Simulation summary

At the r2SCAN+rVV10 level, ZrO2 in the polar orthorhombic Pca2_1 structure with La replacing 3.12% and Al replacing 3.12% of the cations, charge-balanced by vacancies on 1.56% of the O sites (fully relaxed, single Zr30LaAlO63 SQS) shows an effective coordination number of O of 3.3 and a mean bond length of O of 2.135 Å.

According to r2SCAN+rVV10, barium-doped Hf0.5Zr0.5O2 in the polar Pca2_1 phase, Ba on 3.12% of cation sites with compensating V_O on 1.56% of O sites ((001) epitaxial film, 0% biaxial strain, alloy modeled by one Zr16Hf15BaO63 SQS) has an effective coordination number of O of 3.3 and a mean bond length of O of 2.136 Å.

At the r2SCAN+rVV10 level, yttrium-doped Hf0.5Zr0.5O2 in the polar Pca2_1 phase, Y on 6.25% of cation sites with compensating V_O on 1.56% of O sites ((111) epitaxial film, -3% biaxial strain, alloy modeled by one Hf15Zr15Y2O63 SQS) shows an effective coordination number of O of 3.4 and a mean bond length of O of 2.119 Å.

At the r2SCAN+rVV10 level, monoclinic (P21/c) Hf0.5Zr0.5O2 with Al on 12.5% of the cation sites and compensating vacancies on 3.12% of the O sites (clamped to the polar phase's (111) plane at 0% biaxial strain, in its own lowest orientation, one quasi-random Hf14Zr14Al4O62 cell) (remark: the monoclinic phase is strongly distorted) shows an effective coordination number of O of 3.0 and a mean bond length of O of 2.076 Å.

According to r2SCAN+rVV10, Al,Gd-codoped m-HfO2 (P21/c), 3.12% Al and 3.12% Gd per cation site, compensating V_O on 1.56% of O sites (fully relaxed, single Hf30AlGdO63 SQS) has an effective coordination number of O of 3.4 and a mean bond length of O of 2.119 Å.

According to r2SCAN+rVV10, Mg-doped t-Hf0.5Zr0.5O2 (P42/nmc) with 3.12% cation substitution, 1.56% charge-compensating and 3.12% uncompensated O vacancies per O site (fully relaxed, single Zr16Hf15MgO61 SQS) (remark: the tetragonal cell is distorted, and is tetragonal only on average) has an effective coordination number of O of 3.4 and a mean bond length of O of 2.141 Å.

At the r2SCAN+rVV10 level, layered hexagonal (held flat) AlN with Mg on 8.33% of the cation sites and O on 8.33% of the anion sites (stress-free, one quasi-random Al44Mg4N44O4 cell) shows an effective coordination number of O of 4.3 and a mean bond length of O of 1.972 Å.

According to r2SCAN+rVV10, tetragonal (P42/nmc) ZrO2 with In on 6.25% of the cation sites and Nb on 6.25% of the cation sites (stress-free, one quasi-random Zr28In2Nb2O64 cell) has an effective coordination number of O of 3.2 and a mean bond length of O of 2.134 Å.

At the r2SCAN+rVV10 level, polar orthorhombic (Pca21) ZrO2 with Gd on 3.12% of the cation sites and Ta on 3.12% of the cation sites (stress-free, one quasi-random Zr30GdTaO64 cell) shows an effective coordination number of O of 3.4 and a mean bond length of O of 2.144 Å.

According to r2SCAN+rVV10, Al,Ta co-doped antipolar orthorhombic Pbca HfO2 with 3.12% Al and 3.12% Ta on the cation sites (fully relaxed, single Hf30AlTaO64 SQS) has an effective coordination number of O of 3.4 and a mean bond length of O of 2.122 Å.

At the r2SCAN+rVV10 level, Y,Si-codoped m-HfO2 (P21/c), 6.25% Y and 3.12% Si per cation site, compensating V_O on 1.56% of O sites (fully relaxed, single Hf29Y2SiO63 SQS) shows an effective coordination number of O of 3.2 and a mean bond length of O of 2.096 Å.

According to r2SCAN+rVV10, lanthanum-doped Hf0.5Zr0.5O2 in the polar Pca2_1 phase, La on 6.25% of cation sites with compensating V_O on 1.56% of O sites (-3% biaxial strain relative to the polar phase's (111) plane, lowest-energy orientation for this phase, one Hf15Zr15La2O63 SQS cell) has an effective coordination number of O of 3.3 and a mean bond length of O of 2.120 Å.

According to r2SCAN+rVV10, antipolar orthorhombic (Pbca) Hf0.5Zr0.5O2 with Sn on 37.5% of the cation sites (stress-free, one quasi-random Sn12Hf10Zr10O64 cell) has an effective coordination number of O of 3.5 and a mean bond length of O of 2.135 Å.

At the r2SCAN+rVV10 level, Ce-doped Pbcn Hf0.5Zr0.5O2 (3.12 cat.% Ce) (fully relaxed, single Zr16Hf15CeO64 SQS) shows an effective coordination number of O of 2.9 and a mean bond length of O of 2.092 Å.

At the r2SCAN+rVV10 level, monoclinic (P21/c) ZrO2 with Y on 6.25% of the cation sites and Nb on 6.25% of the cation sites (clamped to the polar phase's (001) plane at 0% biaxial strain, in its own lowest orientation, one quasi-random Zr28Y2Nb2O64 cell) shows an effective coordination number of O of 3.4 and a mean bond length of O of 2.138 Å.

At the r2SCAN+rVV10 level, wurtzite Al0.75Sc0.25N with C on 4.17% of the anion sites and O on 4.17% of the anion sites (stress-free, one quasi-random Al36Sc12C2N44O2 cell) shows an effective coordination number of O of 3.7, a mean bond length of O of 1.958 Å, an effective coordination number of C of 3.9 and a mean bond length of C of 2.028 Å.

At the r2SCAN+rVV10 level, lanthanum-doped Hf0.5Zr0.5O2 in the polar Pca2_1 phase, La on 12.5% of cation sites with compensating V_O on 3.12% of O sites (fully relaxed, single Hf14Zr14La4O62 SQS) shows an effective coordination number of O of 3.2 and a mean bond length of O of 2.144 Å.

According to r2SCAN+rVV10, wurtzite AlN in which Mg replaces 4.17% of the cations and O replaces 4.17% of the anions (fully relaxed, single Al46Mg2N46O2 SQS) has an effective coordination number of O of 3.8 and a mean bond length of O of 1.926 Å.

According to r2SCAN+rVV10, Hf0.25Zr0.75O2 with the monoclinic P21/c structure, Sc acceptors on 6.25% of the cation sublattice, O-site vacancies (1.56%) providing charge compensation (fully relaxed, single Zr23Hf7Sc2O63 SQS) has an effective coordination number of O of 3.4 and a mean bond length of O of 2.136 Å.

According to r2SCAN+rVV10, HfO2:(Y,Nb) in the polar Pca2₁ phase, on 6.25% and 6.25% of cation sites respectively (fully relaxed, single Hf28Y2Nb2O64 SQS) has an effective coordination number of O of 3.4 and a mean bond length of O of 2.128 Å.

At the r2SCAN+rVV10 level, tetragonal (P42/nmc) Hf0.5Zr0.5O2 with Gd on 6.25% of the cation sites and compensating vacancies on 1.56% of the O sites (clamped to the polar phase's (111) plane at -1% biaxial strain, in its own lowest orientation, one quasi-random Hf15Zr15Gd2O63 cell) shows an effective coordination number of O of 3.4 and a mean bond length of O of 2.152 Å.

At the r2SCAN+rVV10 level, scandium-doped tetragonal Hf0.5Zr0.5O2 (space group P42/nmc) with Sc on 6.25% of its cation sites and compensating vacancies on 1.56% of its O sites (-1% biaxial strain relative to the polar phase's (001) plane, lowest-energy orientation for this phase, one Hf15Zr15Sc2O63 SQS cell) shows an effective coordination number of O of 3.4 and a mean bond length of O of 2.142 Å.

At the r2SCAN+rVV10 level, antipolar orthorhombic (Pbca) Hf0.5Zr0.5O2 with Ti on 6.25% of the cation sites (clamped to the polar phase's (001) plane at -3% biaxial strain, in its own lowest orientation, one quasi-random Hf15Zr15Ti2O64 cell) shows an effective coordination number of O of 3.4 and a mean bond length of O of 2.123 Å.

At the r2SCAN+rVV10 level, non-polar orthorhombic HfO2 (space group Pbcn) co-doped with 12.5 cat.% Y and 12.5 cat.% Ta (fully relaxed, single Hf24Y4Ta4O64 SQS) shows an effective coordination number of O of 2.8 and a mean bond length of O of 2.075 Å.

According to r2SCAN+rVV10, scandium and tungsten co-doped tetragonal-phase HfO2 (P42/nmc), at 6.25% and 3.12% of cation sites, respectively (fully relaxed, single Hf29Sc2WO64 SQS) has an effective coordination number of O of 3.2 and a mean bond length of O of 2.120 Å.

According to r2SCAN+rVV10, La,Nb co-doped antipolar orthorhombic Pbca HfO2 with 6.25% La and 6.25% Nb on the cation sites (fully relaxed, single Hf28La2Nb2O64 SQS) has an effective coordination number of O of 3.3 and a mean bond length of O of 2.133 Å.

According to r2SCAN+rVV10, Hf0.5Zr0.5O2 with the monoclinic P21/c structure, Ga acceptors on 6.25% of the cation sublattice, O-site vacancies (1.56%) providing charge compensation (-2% biaxial strain relative to the polar phase's (001) plane, lowest-energy orientation for this phase, one Hf15Zr15Ga2O63 SQS cell) has an effective coordination number of O of 3.3 and a mean bond length of O of 2.104 Å.

At the r2SCAN+rVV10 level, yttrium and tantalum co-doped tetragonal-phase ZrO2 (P42/nmc), at 6.25% and 6.25% of cation sites, respectively (-2% biaxial strain relative to the polar phase's (001) plane, lowest-energy orientation for this phase, one Zr28Y2Ta2O64 SQS cell) shows an effective coordination number of O of 3.2 and a mean bond length of O of 2.142 Å.

At the r2SCAN+rVV10 level, tetragonal (P42/nmc) HfO2 with Al on 6.25% of the cation sites and Nb on 6.25% of the cation sites (clamped to the polar phase's (001) plane at 0% biaxial strain, in its own lowest orientation, one quasi-random Hf28Al2Nb2O64 cell) (remark: the tetragonal cell is distorted, and is tetragonal only on average) shows an effective coordination number of O of 3.0 and a mean bond length of O of 2.082 Å.

At the r2SCAN+rVV10 level, monoclinic (P21/c) Hf0.5Zr0.5O2 with Sc on 12.5% of the cation sites and compensating vacancies on 3.12% of the O sites (clamped to the polar phase's (001) plane at +2% biaxial strain, in its own lowest orientation, one quasi-random Hf14Zr14Sc4O62 cell) shows an effective coordination number of O of 3.4 and a mean bond length of O of 2.127 Å.

At the r2SCAN+rVV10 level, antimony-doped Hf0.5Zr0.5O2 in the polar Pca2_1 phase, Sb on 12.5% of cation sites with compensating V_O on 3.12% of O sites (fully relaxed, single Hf14Zr14Sb4O62 SQS) shows an effective coordination number of O of 3.2 and a mean bond length of O of 2.130 Å.

According to r2SCAN+rVV10, vacancy-compensated antipolar Pbca-HfO2 (6.25 cation% La, 6.25 cation% Y, 3.12% of O sites vacant) (fully relaxed, single Hf28La2Y2O62 SQS) has an effective coordination number of O of 3.3 and a mean bond length of O of 2.136 Å.